DFT results

We ran r2SCAN+rVV10 on Na$_{3}$Tl$_{3}$GeI$_{8}$ (No. 166) and found that its electrons per atom (filled shells, I 5p) is 5.4 and its band centre from the valence band top (filled shells, I 5p) is -1.69 eV.
We ran r2SCAN on erbium disilicide (No. 191) and found that its electrons per atom (filled shells, Er 5d) is 2.3, its band centre from the Fermi level (filled shells, Er 5d) is -3.23 eV, its electrons per atom (filled shells, Si 3p) is 2.9 and its band centre from the Fermi level (filled shells, Si 3p) is -4.54 eV.
We ran r2SCAN on MgIn$_{12}$Ga$_{7}$ intermetallic (No. 148) and found that its electrons per atom (filled shells, Ga 4p) is 2.1 and its band centre from the Fermi level (filled shells, Ga 4p) is -3.50 eV.
We ran r2SCAN on Ba2AgGa (P21/m) and found that its electrons per atom (filled shells, Ba 5p) is 6.0, its band centre from the Fermi level (filled shells, Ba 5p) is -14.34 eV, its electrons per atom (filled shells, Ag 4d) is 9.8, its band centre from the Fermi level (filled shells, Ag 4d) is -5.02 eV, its electrons per atom (filled shells, Ga 4s) is 1.6 and its band centre from the Fermi level (filled shells, Ga 4s) is -5.78 eV.
When Ca$_{4}$PdZn intermetallic (No. 123) is calculated with r2SCAN, the electrons per atom (filled shells, Pd 4d) is 9.7, the band centre from the Fermi level (filled shells, Pd 4d) is -2.92 eV, the electrons per atom (filled shells, Zn 3d) is 10 and the band centre from the Fermi level (filled shells, Zn 3d) is -7.21 eV.
When Zr2Ni4InAl (P-3m1) is calculated with r2SCAN, the electrons per atom (filled shells, In 5p) is 2.6, the band centre from the Fermi level (filled shells, In 5p) is -2.98 eV, the electrons per atom (filled shells, Al 3p) is 2.5 and the band centre from the Fermi level (filled shells, Al 3p) is -2.91 eV.
When strontium calcium chloride (Sr$_{2}$CaCl$_{6}$) (No. 136) is calculated with r2SCAN+rVV10, the electrons per atom (filled shells, Cl 3p) is 5.8 and the band centre from the valence band top (filled shells, Cl 3p) is -1.06 eV.
When Ca$_{5}$Ge$_{3}$O$_{11}$ (No. 2) is calculated with r2SCAN, the electrons per atom (filled shells, Ge 4s) is 0.5, the band centre from the valence band top (filled shells, Ge 4s) is -6.39 eV, the electrons per atom (filled shells, Ge 4p) is 1.0, the band centre from the valence band top (filled shells, Ge 4p) is -3.48 eV, the electrons per atom (filled shells, O 2p) is 5.2 and the band centre from the valence band top (filled shells, O 2p) is -1.85 eV.
When titanium bismuth arsenide (Ti$_{2}$BiAs) (No. 194) is calculated with r2SCAN, the electrons per atom (filled shells, As 4s) is 1.6, the band centre from the Fermi level (filled shells, As 4s) is -11.84 eV, the electrons per atom (filled shells, As 4p) is 3.9 and the band centre from the Fermi level (filled shells, As 4p) is -3.94 eV.
When C14H14ClNO2S (P-1) is calculated with r2SCAN+rVV10, the electrons per atom (filled shells, C 2p) is 2.9, the band centre from the valence band top (filled shells, C 2p) is -4.51 eV, the electrons per atom (filled shells, H 1s) is 0.7, the band centre from the valence band top (filled shells, H 1s) is -5.26 eV, the electrons per atom (filled shells, O 2p) is 4.8 and the band centre from the valence band top (filled shells, O 2p) is -3.69 eV.
When Ca$_{3}$Rh$_{2}$Zn$_{3}$ intermetallic (No. 62) is calculated with r2SCAN, the electrons per atom (filled shells, Rh 4d) is 9.0, the band centre from the Fermi level (filled shells, Rh 4d) is -2.01 eV, the electrons per atom (filled shells, Zn 3d) is 10 and the band centre from the Fermi level (filled shells, Zn 3d) is -7.20 eV.
When Li4RhPdTl2 (P-4m2) is calculated with r2SCAN, the electrons per atom (filled shells, Tl 6p) is 2.5 and the band centre from the Fermi level (filled shells, Tl 6p) is -2.32 eV.
When BaVTeO$_{6}$ (No. 163) is calculated with r2SCAN, the electrons per atom (filled shells, Ba 5p) is 5.9, the band centre from the valence band top (filled shells, Ba 5p) is -11.86 eV, the electrons per atom (filled shells, V 3d) is 2.9, the band centre from the valence band top (filled shells, V 3d) is -3.65 eV, the electrons per atom (filled shells, Te 5s) is 0.7 and the band centre from the valence band top (filled shells, Te 5s) is -10.58 eV.
We ran r2SCAN on TbRu2P2 (I4/mmm, no. 139) and found that its electrons per atom (filled shells, Tb 5d) is 2.2, its band centre from the Fermi level (filled shells, Tb 5d) is -3.38 eV, its electrons per atom (filled shells, Ru 4d) is 7.4, its band centre from the Fermi level (filled shells, Ru 4d) is -3.28 eV, its electrons per atom (filled shells, P 3p) is 3.4 and its band centre from the Fermi level (filled shells, P 3p) is -5.53 eV.
We ran r2SCAN+rVV10 on C$_{12}$H$_{12}$N$_{2}$O$_{16}$Yb$_{2}$ (No. 2) and found that its electrons per atom (filled shells, N 2p) is 3.1, its band centre from the valence band top (filled shells, N 2p) is -4.55 eV, its electrons per atom (filled shells, H 1s) is 0.5, its band centre from the valence band top (filled shells, H 1s) is -5.37 eV, its electrons per atom (filled shells, Yb 5d) is 1.2 and its band centre from the valence band top (filled shells, Yb 5d) is -4.44 eV.
We ran r2SCAN on SrCa2Ag (P4/mmm) and found that its electrons per atom (filled shells, Ag 4d) is 9.9 and its band centre from the Fermi level (filled shells, Ag 4d) is -4.95 eV.
We ran r2SCAN+rVV10 on C$_{3}$H$_{5}$CuIN$_{3}$S (No. 14) and found that its electrons per atom (filled shells, H 1s) is 0.6, its band centre from the valence band top (filled shells, H 1s) is -7.37 eV, its electrons per atom (filled shells, S 3p) is 4.4, its band centre from the valence band top (filled shells, S 3p) is -3.71 eV, its electrons per atom (filled shells, I 5p) is 5.6 and its band centre from the valence band top (filled shells, I 5p) is -2.36 eV.
We ran r2SCAN on Hf$_{3}$NiGa$_{2}$Al$_{3}$ intermetallic (No. 189) and found that its electrons per atom (filled shells, Ga 4p) is 2.5, its band centre from the Fermi level (filled shells, Ga 4p) is -3.44 eV, its electrons per atom (filled shells, Al 3p) is 2.3 and its band centre from the Fermi level (filled shells, Al 3p) is -4.02 eV.
When Ba2Cu2NpS5 (C2/m) is calculated with r2SCAN, the electrons per atom (filled shells, Ba 5p) is 6.0, the band centre from the valence band top (filled shells, Ba 5p) is -12.86 eV, the electrons per atom (filled shells, Cu 3d) is 9.7, the band centre from the valence band top (filled shells, Cu 3d) is -1.99 eV, the electrons per atom (filled shells, Np 6d) is 2.4 and the electrons per atom (filled shells, Np 5f) is 4.0.
When magnesium niobium selenide (MgNb$_{4}$Se$_{8}$) (No. 12) is calculated with r2SCAN, the electrons per atom (filled shells, Nb 4d) is 4.0, the band centre from the Fermi level (filled shells, Nb 4d) is -2.72 eV, the electrons per atom (filled shells, Se 4p) is 4.5 and the band centre from the Fermi level (filled shells, Se 4p) is -3.10 eV.
When scandium chromium manganese carbide (ScCrMnC$_{2}$) (No. 12) is calculated with r2SCAN, the electrons per atom (filled shells, Sc 3d) is 1.8, the band centre from the Fermi level (filled shells, Sc 3d) is -2.86 eV, the electrons per atom (filled shells, Cr 3d) is 5.1, the band centre from the Fermi level (filled shells, Cr 3d) is -2.61 eV, the electrons per atom (filled shells, Mn 3d) is 5.7 and the band centre from the Fermi level (filled shells, Mn 3d) is -2.77 eV.
When rhodium copper indium boride (Rh$_{2}$CuInB) (No. 123) is calculated with r2SCAN, the electrons per atom (filled shells, In 5p) is 2.0, the band centre from the Fermi level (filled shells, In 5p) is -3.80 eV, the electrons per atom (filled shells, B 2p) is 2.5 and the band centre from the Fermi level (filled shells, B 2p) is -4.96 eV.
When BaRu2Ga2B (P4/mmm) is calculated with r2SCAN, the electrons per atom (filled shells, Ga 4p) is 2.1, the band centre from the Fermi level (filled shells, Ga 4p) is -2.72 eV, the electrons per atom (filled shells, B 2p) is 2.3 and the band centre from the Fermi level (filled shells, B 2p) is -3.52 eV.
When Y$_{3}$Ga$_{3}$Al$_{2}$ intermetallic (No. 63) is calculated with r2SCAN, the electrons per atom (filled shells, Y 4d) is 2.1, the band centre from the Fermi level (filled shells, Y 4d) is -1.96 eV, the electrons per atom (filled shells, Ga 4s) is 1.1, the band centre from the Fermi level (filled shells, Ga 4s) is -6.75 eV, the electrons per atom (filled shells, Ga 4p) is 2.4 and the band centre from the Fermi level (filled shells, Ga 4p) is -2.63 eV.